Computed values

| Compound | Space group | Functional | Remark | net magnetic moment μ [μ_B/atom] |
|---|---|---|---|---|
| Li3Zr4O2 | #164 | r2SCAN meta-GGA | - | 0.00 |
| O3-nickel dioxide | - | r2SCAN+U | - | 0.00 |
| cubic trivanadium silicide | - | r2SCAN meta-GGA | the magnetic order is undecided | 0.19 |
| Pd8Sn16H | #71 | r2SCAN meta-GGA | - | 0.00 |
| Y2Mo3O12 | C2/c | HSE06 hybrid DFT | - | 0.00 |
| K6MgO4 | #186 | r2SCAN meta-GGA | - | 0.00 |
| YZrGe2 | #63 | r2SCAN+rVV10 | - | 0.00 |
| Sc12Co2RuSnSi2 | #71 | r2SCAN meta-GGA | the magnetic order is undecided | 0.00 |
| PtGe3O8 | Pnn2 | r2SCAN meta-GGA | - | 0.00 |
| NbIn | P4/nmm | r2SCAN+rVV10 | - | 0.00 |
| GaTiTe | P4/nmm | r2SCAN meta-GGA | - | 0.00 |
| BiTa7V7TcO40 | #8 | r2SCANh | - | 0.00 |